DFT results

The reaction Cl* + H* → HCl (ligand's removal by adsorbed hydrogen; following HCl → Cl* + H*) on clean Ru(0001) (A = 1.01 nm² per surface cell) was studied in transition-state theory on RPBE//r2SCAN+rVV10 (remark: not checked against measurements; the products lie above the transition state), where its log10 of k in 1/s for the activated step at a temperature of 100 °C equals -9.7, its log10 of k in 1/s for the activated step at a temperature of 200 °C equals -4.5, its log10 of k in 1/s for the activated step at a temperature of 300 °C equals -1.2 and its log10 of k in 1/s for the activated step at a temperature of 400 °C equals 1.2.
An O atom (neighbours Ga at 1.96 Å (which has 5 O), Zn at 2.09 Å (6 O), In at 2.19 Å (6 O), In at 2.23 Å (6 O)) in InGaZnO₄ quenched into the amorphous state at 270 K ps⁻¹ (quenched, defect-free, sample ID 7) was studied in DFT-r2SCAN (remark: not checked against measurements; a learned potential made the glass), where its O 1s BE shift (initial state only) vs. mean O BE of the defect-free film equals -0.35 eV.
A boron dopant on a silicon site in zircon-type HfSiO₄ (charge +1, spin 1, about C2v symmetry, nucleus: O with 1 Si at 1.63 Å and 2 Hf at 2.07 to 2.39 Å, 2.82 Å from the atom with the most spin, mean of 2 alike) was studied in PBEsol on HSE06 geometries (remark: a lower, rearranged state exists; another electronic state than HSE06's), where its ¹⁷O Fermi contact term equals 0.08 MHz, its b(¹⁷O) in A∥ = a + 2b equals 1.27 MHz and its spin density integrated over the atom's Voronoi cell equals 0.036 electrons.
Within ωB97M-V//r2SCAN+rVV10, the reaction HfCl4 → HfCl3* + Cl* at a full inhibitor layer of (dimethylamino)trimethylsilane (bound by SiMe3(NMe2) + H* → SiC3H9* + C2H7N; 2.5 per nm²) on non-crystalline HfO₂ with 6.7 surface OH groups per square nanometer (A = 1.19 nm² per cell) (remark: not checked against measurements; one patch of a glass that a learned potential made) is found to have a ΔE_rxn (separated reactants → adsorbed products) of -1.79 eV.
An interstitial ruthenium atom in Si (charge -1, spin 1/2, about D2d symmetry, nucleus: Ru with 10 Si at 2.44 to 2.73 Å, part of the defect and with the most spin) was studied in PBEsol on HSE06 geometries, where its spin density integrated over the atom's Voronoi cell equals 0.372 electrons.
B adatom on Rh(211) was studied in rev-vdW-DF2, where its shortest interfacial B–Rh bond, adsorbate B to surface Rh equals 2.03 Å.
The reaction O-H* + SiPh(OMe)3 → O-Si(OMe)3* + C6H6 (first ligand exchange) on α-cristobalite SiO2(101) with 4.9 single silanols per nm² (1.63 nm² cell) was studied in HSE06-D3(BJ)//r2SCAN+rVV10 (remark: not checked against measurements), where its E_ads before reaction (negative = bound) equals -1.19 eV, its reaction energy with both reactants and products at infinite separation equals -2.03 eV, its product-complex energy relative to the separated reactants (products adsorbed, not yet desorbed) equals -2.26 eV and its product desorption energy equals 0.24 eV.
Within DFT-r2SCAN, an O atom (bonded to 4 Zn; 3.56 Å from the defect) at an O vacancy (charge 0; the missing O was bonded to 2 In and 2 Zn; nearest metals Zn at 1.7 Å, In at 1.8 Å, In at 2.1 Å, Zn at 2.9 Å and Zn at 3.5 Å) in a-In-Zn-O (cation ratio In:Zn = 1:2) (remark: not checked against measurements; a learned potential made the glass; it may ionize in a larger cell; with the core hole its sign may differ) is found to have an O 1s BE shift (initial state only) vs. mean O BE of the defect-free film of 0.39 eV and an initial-state O 1s core-level binding energy shift relative to the same atom in the defect-free structure of 0.01 eV.
the Si-O bond-breaking step in wet etching of low-k OSG (modeled by the Si(CH₃)(OH)₂-OSi(OH)₃ cluster) by aqueous F⁻ (3 added explicit waters, c(etchant) = 1 mol/L, along the associative path) was studied in r2SCAN-D4/SMD//B3LYP-D4 (remark: this method missed its lab check; the change with temperature is unreliable), where its log10 k (Eyring, per bond, k in s⁻¹, 80 °C, 1 M etchant) equals 3.0.
Within rev-vdW-DF2, CH₃CH₂C(O)CHCHCHCH* + O* -> CH₃CH₂C(O)CHCHCCH* + OH* on Mo (110) (remark: this method missed its lab check) is found to have an E_a relative to separately adsorbed reactants of 1.58 eV.
Within rev-vdW-DF2, CN adsorbed on Si/Ti-terminated Ti₅Si₃(0001) (in-plane cell area 1.44 nm²) (remark: the surface itself rearranges; at best metastable in rev-vdW-DF2; lies above a mixture of thinner and denser layers in rev-vdW-DF2) is found to have a work function at a coverage of 10.4 per nm² of 6.48 eV and an average net Bader charge on each adsorbate at 10.4 nm^-2 of -1.63 e.
Within r2SCAN-D4//PBE0-D3(BJ), the gas-phase reaction MoOCl3 + SiH4 → Mo(O)HCl2 + SiH3Cl (remark: not checked against measurements) is found to have a ΔH‡ (298 K), one step, relative to separated reactants of 51.1 kJ/mol.
Within DFT-HSE06, Mo on Al's site in α-Al2O3 (space group R-3c) (in its lowest form at each charge) (remark: not checked against measurements) is found to have an ε(0/+1) − E_v of 3.46 eV, a dε(+1/0)/dP, referenced to the VBM of 7 meV/GPa and a pressure dependence of the (+1/0) level depth below E_C, d(E_C − E_T)/dP of 44 meV/GPa.
A surface Al atom (bonded to 3 N, and to Cl of the adsorbate; level with the adsorbate-free surface's top heavy atom; Al-N 1.79 to 1.92 Å, Al-adsorbate Cl 2.51 Å) beside reacted AlCl3 (split into AlCl2 (on Al and N) and Cl (on Al)) on clean AlN(101̄0) (surface coverage 1.08 nm⁻²) was studied in HSE06 ΔSCF on r2SCAN+rVV10 geometries (remark: its lab check passed, but had no case like this; other products may be lower), where its XPS chemical shift of Al 2p3/2 from the substrate component equals 0.79 eV.
Within DFT-r2SCAN, the (0001) I2 intrinsic stacking fault in ZnO (space group P6₃mc) (2% biaxial tensile strain in the plane) is found to have an expansion normal to the fault plane of 0.052 Å and a fault-induced potential step ΔV (electron potential energy), crossing towards the cation face of -0.276 eV.